Simulation summary

Ba1 F6 Os1 [R-3m]
functional: HSE06 hybrid DFT
remark: doubtful
directionally averaged hole effective mass (harmonic mean): 7.739 m0

Ag2ZnF5 [Cmcm]
functional: SOGGA
calculated band gap E_g: 0.0 eV

F3 Ge3 O4 P1 [P1]
functional: HSE06 hybrid DFT
incompressibility: 9 GPa

disodium hexatitanate [C2/m], Cd_Na, 1 out of 4
functional: r2SCAN meta-GGA
total spin magnetic moment of the cell: 1 Bohr magnetons
largest on-site spin moment: 0.178 Bohr magnetons

Au1 La2 Ni4 Sb3 [P-4m2], Cd_Au, 1 out of 4
functional: SOGGA
energy of substitution: 0.3 eV

Au4 Pt1 Sc5 [P4/mmm]
functional: PET-OMat-S (machine-learned potential)
incompressibility: 106 GPa

indium(II) selenide, (001)-oriented slab, approx. thickness 9 Å, Pb instead of the outermost In
functional: r2SCAN meta-GGA
density of states within about 0.2 eV of the Fermi energy: 0.262 states/eV per atom

Al2 O7 Rb2 Sb2 [P-3m1]
functional: r2SCAN meta-GGA
cell parameter a: 5.687 Å
lattice parameter c: 8.393 Å
crystallographic density D_x: 4.100 g/cm^3
average nearest-neighbor distance ⟨d_NN⟩: 1.981 Å
shortest interatomic distance: 1.712 Å